When tetragonal Ru3TiNbV [P4mm, tetragonal] is calculated with MACE-MPA-0 (machine-learned potential), the lowest optical-branch frequency at the BZ center (negative for an imaginary mode) is 75.12 cm^-1. When orthorhombic InB3N2As2 [Pmm2, orthorhombic] is calculated with r²SCAN+rVV10, the atomic volume is 15.1 Å³/atom. We ran PBEsol on BaSr2Zn4 [Immm] and found that its calculated E_g is 0.00 eV. When trigonal ordered Hf0.5Ti0.5S2 [P-3m1, trigonal] is calculated with HISS+SOC, the calculated E_g is 1.25 eV. We ran GW (G₀W₀@PBEsol) on InGaSSe [Pmn21] and found that its calculated direct band gap is 2.312 eV. When Ba2Rh2Zn [C2/c] is calculated with r2SCAN, the closest interatomic contact involving rhodium is 2.583 angstrom. When CuNi5Sb2 [I4/mmm] is calculated with r²SCAN+rVV10, the density of states N(E) averaged over approximately E_F ± 0.2 eV is 0.871 states/eV per atom. We ran PBEsol on tetragonal PtNiFe6N2 [P4/mmm, tetragonal] (P4/mmm order with 33% unlike pairs) and found that its atomic volume is 10.6 Å³/atom. When trigonal Cd5BeTe6 [P3m1, trigonal] (on the lattice of BeZn5Te6) is calculated with HSE06, the calculated E_g is 2.16 eV. When rhombohedral Ga4CdAs4Se [R3m, rhombohedral] is calculated with PET-OMAD-S (machine-learned potential), the formation energy per atom is -0.34 eV/atom. When hexagonal AuCaP [P-6m2, hexagonal] is calculated with r2SCAN, the theoretical density is 7.120 g/cc, the mean nearest-neighbor separation is 2.679 angstrom, the lattice constant a is 4.246 angstrom, the length of lattice vector c is 12.01 angstrom and the ⟨d⟩ from the Ca site to its 12 NNs is 3.165 angstrom. We ran HSE06 on monoclinic InRbAs [C2/m, monoclinic] and found that its calculated direct band gap is 1.257 eV.